(001) silicon with HfO2 over an interlayer of SiO2, Si atom (bonded to 1 O at 1.66 Å, 1 S at 2.13 Å and 2 Si at 2.29 to 2.31 Å; bonded to the added S; 0.8 Å into the Si from the Si/SiO2 interface at the channel's upper face) at a Si dangling bond (backed by two Si and one O) with added SH (charge 0; at the Si/SiO2 interface at the channel's upper face) in a stack; PBEsol ΔSCF on HSE06 geometries (remark: atoms' shifts narrowly missed their lab check; one small model of the interface; the frozen core made Si's shifts 12% too large in test molecules); Si 2p binding energy shift with respect to the same atom without the defect 0.27 eV; initial-state component of the Si 2p CLS vs. the same atom in the defect-free cell 0.40 eV; final-state component of the Si 2p CLS vs. the same atom in the defect-free cell -0.13 eV
(001)Si/Si4O5N2 structure, Si atom (bonded to 1 F at 1.62 Å, 1 O at 1.62 Å and 2 Si at 2.32 to 2.35 Å; bonded to the added F; 1.1 Å into the Si from the interface) at a regular Si-Si bond with added F (charge 0; spin moment 1 μB; 0.9 Å into the Si from the interface) in a stack; r2SCAN ΔSCF on HSE06 geometries (remark: atoms' shifts narrowly missed their lab check; one small model of the interface; the mean of any spin-split line; a bond of the stack has broken; the frozen core made Si's shifts 12% too large in test molecules); Si 2p CLS vs. the average BE inside defect-free Si 1.95 eV
HfO2/SiO2 gate stack on Si0.75Ge0.25(001) biaxially strained to Si, Si atom (bonded to 3 Si at 2.35 to 2.37 Å and 1 Ge at 2.39 Å; 3.9 Å from the defect's centre; 7.3 Å into the Si0.75Ge0.25 from the Si0.75Ge0.25/SiO2 interface at the channel's upper face) at a Si vacancy (charge 0; spin moment 2 μB; 7.3 Å into the Si0.75Ge0.25 from the Si0.75Ge0.25/SiO2 interface at the channel's upper face) in a stack; PBEsol ΔSCF on HSE06 geometries (remark: atoms' shifts narrowly missed their lab check; one small model of the interface; the alloy is an ordered stand-in; the mean of any spin-split line; the frozen core made Si's shifts 12% too large in test molecules); Si 2p binding energy shift referenced to the average in the interior of defect-free Si0.75Ge0.25 -0.15 eV
o-Hf0.5Zr0.5O2(100) on a-SiO2, Si atom (bonded to 3 O at 1.61 to 1.65 Å and 1 Si at 2.38 Å; 1.4 Å from the defect's centre; 5.1 Å into the amorphous SiO2 from the interface) at an O vacancy (charge 0; 5.7 Å into the amorphous SiO2 from the interface) in a stack; r2SCAN ΔSCF on HSE06 geometries (remark: atoms' shifts narrowly missed their lab check; one small model of the interface; the alloy is an ordered stand-in; the frozen core made Si's shifts 12% too large in test molecules); Si 2p binding energy shift with respect to the same atom without the defect -0.84 eV